fluorinated Y2O3(111) surface of the bixbyite phase at a F coverage of 3.1 nm⁻², ligand transfer F* + TiCl4 → Cl* + TiFCl3, which hands Cl to a top Y atom (originally bonded to 3 O and 3 F), 1.94 nm² cell | ωB97M-V//r2SCAN+rVV10 (remark: r2SCAN+rVV10 missed its lab check on barriers; the products lie above the transition state; the reagent may bind far more strongly at the surface's O; the saddle covers only part of the step) | Ea from the adsorbed state 1.17 eV
F/NH-terminated β-Si3N4(0001) (6.0 F/nm², 6.0 NH/nm²), etch step (*N)2SiF2 + CF4(g) → (*N)SiF3 + *N(CF3) (CF4 breaking the Si-N back bond; once the site has reacted with 1 HF; the site also has a dative bond to *NH2), 1.50 nm² cell | HSE06-D3(BJ)//r2SCAN+rVV10 (remark: r2SCAN+rVV10 missed its lab check on barriers) | Ea (from the adsorbed state) 3.74 eV | E(TS) − E(separated reactants) 3.60 eV | reverse activation barrier 3.17 eV | effective barrier (largest energy rise from an earlier to a later state along the pathway) 3.74 eV
(110) surface of germanium with every outermost atom terminated by a single hydrogen atom, etch step (*Ge)(*GeH)2Ge(CH3) + HF(g) → (*Ge)(*GeH)GeF(CH3) + *GeH2 (HF breaking the Ge-Ge chain bond), 1.36 nm² cell | r2SCAN+rVV10 (remark: this method missed its lab check on barriers) | Ea (from the adsorbed state) 2.10 eV | E(TS) − E(separated reactants) 1.89 eV | reverse activation barrier 1.19 eV
F/H-terminated AlN(10-10) (one F per surface Al, one H per surface N), etch step *NH + HI(g) → I (on 1 Al) + *NH-H (HI splitting its H-I bond), 0.93 nm² cell | HSE06-D3(BJ)//r2SCAN+rVV10 (remark: not checked against measurements) | Ea (from the adsorbed state) 2.42 eV | E(TS) − E(separated reactants) 1.91 eV | reverse activation barrier 0.23 eV | effective barrier (largest energy rise from an earlier to a later state along the pathway) 2.42 eV
fluorinated monoclinic ZrO2(-111), with 18.0 F per nm², etch step HF(g) → F (on 1 Zr) + H (on 1 O), with the surface's Zr-F and Zr-F formed, and O-Zr and Zr-F parted (HF splitting its H-F bond, starting over Zr and O), 1.33 nm² cell | RPBE//r2SCAN+rVV10 (remark: not checked against measurements; a higher saddle may lie on the way; the saddle covers only a later part of the step; the surface is metastable, as it has a lower form) | Ea (from the adsorbed state) 0.92 eV | E(TS) − E(separated reactants) 0.93 eV
amorphous phase of Hf2Si2O5N2, reaction Si-O + NH3 → Si-NH2 + H-O of one molecule with one Si-O bond, at one 1.59 Å bond picked as typical, with the attacked Si bonded to 4 O, and the leaving O to 1 Si and 1 Hf at an angle of 129° to the bond | PBE0-D3(BJ) on r2SCAN+rVV10 geometries (remark: barely checked against measurements; a learned potential made the glass; other bonds change too; probably about 0.2 eV too low, to judge by coupled cluster on molecules; the search is unsure in glasses with a metal; the highest of 2 saddles; includes the molecule's move from another atom, where it may react more easily; a higher saddle may lie on the way) | energy barrier relative to the most stable pre-reaction complex at the bond 1.63 eV
clean (001) facet of m-WO3, etch step *W + *OH + HF(g) → *W-F + H2O(g) (HF turning OH into H2O; once the site has reacted with 1 HF), 1.08 nm² cell | HSE06-D3(BJ)//r2SCAN+rVV10 (remark: not checked against measurements; the barrier may be largely the molecule's release from another site) | Ea from the adsorbed state -0.05 eV | energy of the transition state relative to the isolated reactants -0.54 eV | ETS − E_products(ads) 0.12 eV
LaF3 surface with (0001) orientation, ligand transfer F* + SiHCl3 → Cl* + SiHFCl2, which hands Cl to a top La atom (originally bonded to 9 F), 1.33 nm² cell | HSE06-D3(BJ)//r2SCAN+rVV10 (remark: r2SCAN+rVV10 missed its lab check on barriers; a higher saddle may lie on the way; other bonds change too) | Ea from the adsorbed state 0.16 eV | energy of the transition state relative to the isolated reactants -0.72 eV | ETS − E_products(ads) 0.52 eV
amorphous phase of InGaZnO4, reaction Ga-O + H2O → Ga-OH + H-O of one molecule with one Ga-O bond, at one 1.91 Å bond picked for a low transition state, with the attacked Ga bonded to 5 O, and the leaving O to 2 Ga and 1 In at angles of 104° and 105° to the bond | PBE0-D3(BJ) on r2SCAN+rVV10 geometries (remark: barely checked against measurements; a learned potential made the glass; other bonds change too; probably about 0.2 eV too low, to judge by coupled cluster on molecules; the search is unsure in glasses with a metal; includes the molecule's move from another atom, where it may react more easily; a higher saddle may lie on the way) | energy barrier relative to the most stable pre-reaction complex at the bond 0.90 eV
amorphous SiO2 (4.1 F nm⁻²), etch step (*O)SiF3 + H(g) → *O• + SiHF3(g) (H• breaking the last Si-O back bond, from the Si side; once the site has reacted with 2 HF), at a site where one Si atom starts bonded to F at 1.56, F at 1.57, F at 1.57, O at 1.60 Å, 1.45 nm² cell | ωB97M-V//r2SCAN+rVV10 (remark: r2SCAN+rVV10 missed its lab check on barriers; one patch of a glass that a learned potential made; one site of one small amorphous model; other bonds change too; semilocal DFT tends to lower or remove radicals' barriers; the surface is metastable, as it has a lower form) | forward barrier measured from an intermediate 2.01 eV | energy of the transition state relative to the isolated reactants 2.03 eV | Ea,rev (from an intermediate) 1.66 eV | overall activation barrier including product desorption (maximum energy increase from any state to a subsequent one) 2.27 eV
bare InN(10-10) surface, reaction SiH4(g) → SiH3* + H* (dissociative adsorption; SiH3 goes to the In atom and H to the N atom) at two top atoms that face each other across a trough (bare In and bare N), 1.61 nm² cell | RPBE//r2SCAN+rVV10 (remark: r2SCAN+rVV10 missed its lab check on barriers; a lower path may exist) | Ea from the adsorbed state 0.52 eV | apparent activation energy (TS relative to the separated reactants) 0.59 eV | overall reaction barrier, maximum energy rise from any state to a subsequent state 0.59 eV
chlorinated α-Al2O3(0001) (5.1 nm⁻² terminal Cl, 5.1 nm⁻² μ-OH), reaction O-H* + SiH2(NEt2)2 → O-SiH2(NEt2)* + HNEt2 (first ligand exchange), 1.37 nm² cell | rev-vdW-DF2//r2SCAN+rVV10 (remark: r2SCAN+rVV10 missed its lab check on barriers) | ΔE‡ (largest minimum-to-saddle-point energy rise) 2.23 eV | apparent activation energy (TS relative to the separated reactants) 0.48 eV | reverse activation barrier, largest minimum-to-saddle rise 2.35 eV
hydroxylated β-Ga2O3(010), with 5.8 terminal OH and 5.8 bridging OH per nm², reaction O-ZnCl* + H2O → O-Zn(OH)* + HCl (co-reactant's ligand exchange; following O-H* + ZnCl2 → O-ZnCl* + HCl; the grafted Zn is bonded to one O and two OH of the surface), 1.37 nm² cell | rev-vdW-DF2//r2SCAN+rVV10 (remark: r2SCAN+rVV10 missed its lab check on barriers; the barrier may be largely the molecule's release from another site; the reference surface relaxed to a lower form) | Ea from the adsorbed state 1.38 eV | apparent activation energy (TS relative to the separated reactants) 0.67 eV | barrier for the back reaction of the adsorbed products 0.00 eV | effective energy barrier including the desorption step (largest climb from any state to any later state) 1.63 eV
GaN(0001), with OH on three in four of the top Ga atoms and H2O on the rest, etch step *Ga + *OH + HCl(g) + H2O(g) → *Ga-Cl + H2O(g) + H2O(g) (HCl turning OH into H2O, with H2O as the proton's relay), 1.05 nm² cell | ωB97M-V//r2SCAN+rVV10 (remark: not checked against measurements; a barrierless path may exist; the polar slab has an unscreened field; the saddle may be that of another motion; the surface is metastable, as it has a lower form) | forward barrier measured from an intermediate 0.54 eV | energy of the transition state relative to the isolated reactants -0.78 eV | Ea,rev (from an intermediate) 0.47 eV
4H-SiC(0001) slab whose top-layer Si atoms are each capped with a single H, etch step (*C)Si(OH)3 + H2O(g) + H2O(g) → *CH + H2O(g) + Si(OH)4(g) (H2O breaking the last Si-C back bond, with a second H2O as the proton's relay; once the site has reacted with 2 H2O), 0.98 nm² cell | RPBE//r2SCAN+rVV10 (remark: r2SCAN+rVV10 missed its lab check on barriers; on the hexagonally stacked one of this polytype's two terraces; other bonds change too) | Ea (from the adsorbed state) 1.72 eV | E(TS) − E(separated reactants) 1.25 eV | overall Ea (max. rise from any state to a later one, incl. desorption) 2.14 eV
Si(110), with one H on each top Si atom, etch step (*Si)(*SiH)SiH2 → the surface without it + SiH2(g) (SiH2 leaving; once the site has reacted with 1 H2), 1.25 nm² cell | RPBE//r2SCAN+rVV10 (remark: r2SCAN+rVV10 missed its lab check on barriers; no saddle was found) | activation barrier 2.37 eV